* ordered Mo0.75W0.25O3 in #8, (001) in-plane biaxial strain of +2.4%, no out-of-plane cell relaxation: DFT (PBEsol) lowest Γ-point phonon frequency excluding acoustic modes (imaginary reported as negative) 79.36 cm-1, direction-averaged optical dielectric constant 5.383, orientationally averaged refractive index in the long-wavelength limit 2.320
* Ir2Cu3Al3 in #189: SevenNet-l3i5 (machine-learned potential) lowest Γ-point phonon frequency excluding acoustic modes (imaginary reported as negative) 34.29 cm-1
* V3Hg in #223: r2SCAN meta-GGA (remark: doubtful) lowest Γ-point phonon frequency excluding acoustic modes (imaginary reported as negative) 96.23 cm-1
* BaHfBi2 in R-3m, +2% biaxial strain in the (0001) plane: r2SCAN meta-GGA lowest Γ-point phonon frequency excluding acoustic modes (imaginary reported as negative) 69.00 cm-1
* SrGa2S2Se2 in #66: HSE06 hybrid DFT lowest Γ-point phonon frequency excluding acoustic modes (imaginary reported as negative) 51.91 cm-1
* MgPd3Ag2 in #164: r2SCAN meta-GGA lowest Γ-point phonon frequency excluding acoustic modes (imaginary reported as negative) 85.64 cm-1
* TiTe2 in #160: rVV10 lowest Γ-point phonon frequency excluding acoustic modes (imaginary reported as negative) 63.97 cm-1
* Rh3CuAl4 in #123: optPBE-vdW lowest Γ-point phonon frequency excluding acoustic modes (imaginary reported as negative) 85.09 cm-1
* beta-W, +1.2% (110) biaxial strain: EAM (force field) lowest Γ-point phonon frequency excluding acoustic modes (imaginary reported as negative) 93.27 cm-1
* Mg3V2O8 in #64, +0.5% (100) biaxial strain: r2SCAN meta-GGA lowest Γ-point phonon frequency excluding acoustic modes (imaginary reported as negative) 144.5 cm-1, direction-averaged optical dielectric constant 3.552, orientationally averaged refractive index in the long-wavelength limit 1.885
* NaHClBr in Cm, +1.5% biaxial strain in the (100) plane: r2SCAN+D3(BJ) lowest Γ-point phonon frequency excluding acoustic modes (imaginary reported as negative) 77.22 cm-1, direction-averaged optical dielectric constant 2.682, orientationally averaged refractive index in the long-wavelength limit 1.638
* Al2B6N5P3 in #156: DFT (PBEsol) lowest Γ-point phonon frequency excluding acoustic modes (imaginary reported as negative) 88.00 cm-1
* WO3 in #221, +1.2% (111) biaxial strain: r2SCAN meta-GGA lowest Γ-point phonon frequency excluding acoustic modes (imaginary reported as negative) -323.6 cm-1
* In2O3 in Pbcn, -3% biaxial strain in the (010) plane: r2SCAN meta-GGA lowest Γ-point phonon frequency excluding acoustic modes (imaginary reported as negative) 98.63 cm-1
* ordered Cd0.5Hg0.5Te in #160: Stillinger-Weber (force field) lowest Γ-point phonon frequency excluding acoustic modes (imaginary reported as negative) 29.46 cm-1
* ordered In0.4Al0.6P in #119, under 3 GPa: HISS lowest Γ-point phonon frequency excluding acoustic modes (imaginary reported as negative) 64.53 cm-1